{"formula": "the gas-phase ligand exchange RuF5 + SiH(CH3)3 → RuHF4 + SiF(CH3)3", "xc": "ωB97X-D3(BJ)", "interatomic distance R(Ru-H) of the newly created bond in the first product [Å]": 1.55, "Mayer bond order of the new Ru-H bond in the first product": 0.93, "Hirshfeld charge q(Ru) in the first product [e]": 0.88, "Si–F internuclear separation for the new bond in the second-listed product [Å]": 1.62, "Mayer bond order between the newly bonded Si and F atoms in the second product": 1.07, "Hirshfeld (stockholder) charge on the second product's Si atom [e]": 0.45}